Calculated properties

compound & case & theory & remark & result \\
\hline
surface reaction COOH_ads → COH_ads + O_ads on single-crystal Ir(211) & - & r2SCAN+rVV10//rev-vdW-DF2 & not checked against measurements & reaction energy (each species adsorbed separately) -0.18 eV \\
the reaction CoH(PF3)3* → CoH(PF3)2* + PF3* on Si-terminated CoSi2(111) & - & rev-vdW-DF2 & this method puts whole depositions too far uphill & reaction energy (each species adsorbed separately) -0.95 eV \\
Si$_{36}$N$_{22}$C$_{28}$H$_{54}$ model of a-SiCN:H at 39 at% H & reaction Si-H + H2O → Si-OH + H2 of one molecule with one Si-H bond, search over bonds of this kind, lowest result & r2SCAN+rVV10 & this method missed its lab check on reaction energies; the glass is a bond-switching model & reaction energy (from the free gas and the empty glass, with the by-product removed to the gas, negative if favourable) -1.28 eV \\
the reaction MoOCl2* → MoCl2* + O* on Mo/Si-terminated tetragonal MoSi2(110) & - & RPBE//rev-vdW-DF2 & this method puts whole depositions too far uphill & reaction energy (each species adsorbed separately) 0.00 eV \\
the reaction Al(C2H5)3Cl* + TiCl3* → Al(C2H5)2Cl* + Ti(C2H5)Cl3* on Al-terminated Al3Ti(110) & - & optB88-vdW//rev-vdW-DF2 & this method puts whole depositions too far uphill & reaction energy (each species adsorbed separately) -0.54 eV \\
CH$_2$N* dissociation to CH$_2$* + N* on Si-terminated PtSi(011) (cell axes ordered b < a < c) & - & RPBE//rev-vdW-DF2 & not checked against measurements; the surface itself rearranges & reaction energy (each species adsorbed separately) 1.35 eV \\
surface reaction CH$_2$C(CH)OH_ads → CH$_2$C(CH)O_ads + H_ads on single-crystal Ru(10$\bar{1}$1) & - & r2SCAN+rVV10//rev-vdW-DF2 & not checked against measurements & reaction energy (each species adsorbed separately) -0.50 eV \\
amorphous sp²-bonded BN & reaction B-N + HF → B-F + H-N of one molecule with one B-N bond, at one 1.48 Å bond picked for a low transition state, with the attacked B bonded to 3 N, and the leaving N to 3 B at angles of 102° and 143° to the bond & PBE0-D3(BJ) on r2SCAN+rVV10 geometries & the same calculation in r2SCAN+rVV10 missed its lab check on reaction energies; the glass is a bond-switching model; other bonds change too & reaction energy (from the free gas and the empty glass, negative if favourable) -2.79 eV \\